Computed values

crystal	system	theory	remark	result
SiMe3Cl adsorbed on bare Nb(110)	coverage 0.81 per nm², intact	r²SCAN+rVV10	this method missed its lab check; at best metastable, as a reacted form is lower in r2SCAN+rVV10	binding energy to the surface (negative if bound) -0.85 eV
hexagonal gallium(III) nitride	Mg–Mn complex (Mg_Ga–Mn_Ga), charge -1, Cs symmetry, local vibrational mode: the 2nd highest of 4, in a phonon gap	RPBE at r²SCAN's lattice	its lab check passed, but had no case like this	harmonic vibrational frequency 365 1/cm